Formula, Symmetry, Functional, Result
Chevrel phase HoMo6Se8, -, r2SCAN, single-crystal elastic constant C11 111 GPa; single-crystal elastic constant C12 48.9 GPa; single-crystal elastic constant C13 58.5 GPa; single-crystal elastic constant C33 212 GPa; single-crystal elastic constant C44 47.2 GPa; single-crystal elastic constant C14 13.3 GPa
Sc4NiPt3, "Pmmm, No. 47", r2SCAN, single-crystal elastic constant C44 34.4 GPa; single-crystal elastic constant C55 55.2 GPa; single-crystal elastic constant C66 56.4 GPa
VSb2, C2/m, r2SCAN, single-crystal elastic constant C44 93.3 GPa; single-crystal elastic constant C55 66.4 GPa; single-crystal elastic constant C66 61.5 GPa; single-crystal elastic constant C15 5.4 GPa; single-crystal elastic constant C25 14.4 GPa; single-crystal elastic constant C35 -14.1 GPa
TaVGa, "Imma, No. 74", r2SCAN, single-crystal elastic constant C44 144 GPa; single-crystal elastic constant C55 125 GPa; single-crystal elastic constant C66 120 GPa
Ta6NbW, "Cmmm, No. 65", r2SCAN, single-crystal elastic constant C44 65.1 GPa; single-crystal elastic constant C55 69.4 GPa; single-crystal elastic constant C66 65.4 GPa
Bi2ZnO4, "C2/m, No. 12", r2SCAN, single-crystal elastic constant C11 103 GPa; single-crystal elastic constant C12 22.5 GPa; single-crystal elastic constant C13 39.5 GPa; single-crystal elastic constant C22 162 GPa; single-crystal elastic constant C23 46.9 GPa; single-crystal elastic constant C33 78.5 GPa
MnV(P2O7)2, "P1, No. 1", r2SCAN+U, single-crystal elastic constant C24 -5.4 GPa; single-crystal elastic constant C25 -2.2 GPa; single-crystal elastic constant C26 16.9 GPa; single-crystal elastic constant C34 -15.2 GPa; single-crystal elastic constant C35 -5.6 GPa; single-crystal elastic constant C36 22.3 GPa
Rh6IrCu, "P4/mmm, No. 123", r2SCAN, single-crystal elastic constant C11 421 GPa; single-crystal elastic constant C12 200 GPa; single-crystal elastic constant C13 204 GPa; single-crystal elastic constant C33 399 GPa; single-crystal elastic constant C44 168 GPa; single-crystal elastic constant C66 170 GPa